LiZn₂AlSe₄ (I4̄, tetragonal) by DFT-r2SCAN → elastic constant C13 42.67 GPa, elastic constant C33 76.12 GPa, elastic constant C44 33.35 GPa, isotropic Poisson ratio (VRH) 0.297, longitudinal sound speed in the polycrystalline material 4.465 km s⁻¹, shear sound speed (polycrystalline) 2.401 km s⁻¹
PtAg₃ (I4/mmm, tetragonal), fixed PtZn₃ cell by DFT-r2SCAN → elastic constant C13 283.7 GPa, elastic constant C33 391.3 GPa, elastic constant C44 107.6 GPa, isotropic Poisson ratio (VRH) 0.400
RbLaSe2 (R-3m) by PBEsol+D3 → elastic constant C13 23.67 GPa, elastic constant C33 59.81 GPa, elastic constant C44 23.27 GPa, isotropic Poisson ratio (VRH) 0.260, longitudinal sound speed in the polycrystalline material 3.658 km s⁻¹, shear sound speed (polycrystalline) 2.082 km s⁻¹
La₂Co₃RuGe₄ (P4̄m2, tetragonal) by DFT-PBEsol → elastic constant C13 90.08 GPa, elastic constant C33 168.7 GPa, elastic constant C44 74.71 GPa, maximum spin magnetic moment on a single atom 0.528 μ_B, isotropic Poisson ratio (VRH) 0.276, longitudinal sound speed in the polycrystalline material 5.037 km s⁻¹
MnGaAl (P4₂/mmc, tetragonal) by BEEF-vdW → elastic constant C13 46.98 GPa, elastic constant C33 281.6 GPa, elastic constant C44 69.74 GPa, maximum spin magnetic moment on a single atom 1.710 μ_B, isotropic Poisson ratio (VRH) 0.222, longitudinal sound speed in the polycrystalline material 6.009 km s⁻¹
ordered Cs₀.₅K₀.₅HI₂ (I422, tetragonal) by DFT-PBEsol → elastic constant C13 6.20 GPa, elastic constant C33 11.45 GPa, elastic constant C44 3.41 GPa, isotropic Poisson ratio (VRH) 0.333, longitudinal sound speed in the polycrystalline material 1.965 km s⁻¹, shear sound speed (polycrystalline) 0.982 km s⁻¹
MgPb₃Sn₂Te₆ (P3m1, trigonal) by DFT-r2SCAN → elastic constant C13 32.35 GPa, elastic constant C33 68.31 GPa, elastic constant C44 35.30 GPa, isotropic Poisson ratio (VRH) 0.260, longitudinal sound speed in the polycrystalline material 3.330 km s⁻¹, shear sound speed (polycrystalline) 1.897 km s⁻¹
TlIrS2 (P63/mmc), on the lattice of CsIrS2 by DFT-HSE06 → elastic constant C13 24.73 GPa, elastic constant C33 60.93 GPa, elastic constant C44 8.13 GPa, isotropic Poisson ratio (VRH) 0.306, longitudinal sound speed in the polycrystalline material 3.099 km s⁻¹, shear sound speed (polycrystalline) 1.640 km s⁻¹
Pb₅CdSe₃S₃ (P4/mmm, tetragonal) by DFT-r2SCAN → elastic constant C13 16.76 GPa, elastic constant C33 119.2 GPa, elastic constant C44 14.58 GPa, isotropic Poisson ratio (VRH) 0.281, longitudinal sound speed in the polycrystalline material 3.421 km s⁻¹, shear sound speed (polycrystalline) 1.887 km s⁻¹
IrTeF (P3m1) by r²SCAN+D3(BJ) → elastic constant C13 38.23 GPa, elastic constant C33 50.91 GPa, elastic constant C44 22.90 GPa, isotropic Poisson ratio (VRH) 0.289
MnNi₄Ge₆ (I4̄2m, tetragonal) by DFT-PBEsol → elastic constant C13 83.84 GPa, elastic constant C33 205.9 GPa, elastic constant C44 42.44 GPa, maximum spin magnetic moment on a single atom 3.754 μ_B, isotropic Poisson ratio (VRH) 0.351, longitudinal sound speed in the polycrystalline material 4.912 km s⁻¹
kesterite-type Cu₂ZnSiS₄ by DFT-r2SCAN → elastic constant C13 72.15 GPa, elastic constant C33 121.0 GPa, elastic constant C44 52.54 GPa, isotropic Poisson ratio (VRH) 0.306, longitudinal sound speed in the polycrystalline material 5.865 km s⁻¹, shear sound speed (polycrystalline) 3.098 km s⁻¹
CoNi3Cu2 (P-3m1) by DFT-PBEsol → elastic constant C13 116.2 GPa, elastic constant C33 375.9 GPa, elastic constant C44 73.96 GPa, maximum spin magnetic moment on a single atom 1.702 μ_B, isotropic Poisson ratio (VRH) 0.311, longitudinal sound speed in the polycrystalline material 5.903 km s⁻¹
ordered Mg₀.₂Hg₀.₄Zn₀.₄Se (R3m, rhombohedral) by DFT-r2SCAN → elastic constant C13 38.18 GPa, elastic constant C33 98.64 GPa, elastic constant C44 15.56 GPa, isotropic Poisson ratio (VRH) 0.348, longitudinal sound speed in the polycrystalline material 3.605 km s⁻¹, shear sound speed (polycrystalline) 1.740 km s⁻¹
La₃Mn₂N₃P₂ (I4/mmm, tetragonal) by DFT-PBEsol → elastic constant C13 103.1 GPa, elastic constant C33 291.5 GPa, elastic constant C44 78.38 GPa, maximum spin magnetic moment on a single atom 1.402 μ_B, isotropic Poisson ratio (VRH) 0.285, longitudinal sound speed in the polycrystalline material 6.277 km s⁻¹
Li₃NbSeTe₃ (R3m, rhombohedral) by DFT-r2SCAN → elastic constant C13 7.23 GPa, elastic constant C33 12.96 GPa, elastic constant C44 7.72 GPa, isotropic Poisson ratio (VRH) 0.275, longitudinal sound speed in the polycrystalline material 2.099 km s⁻¹, shear sound speed (polycrystalline) 1.169 km s⁻¹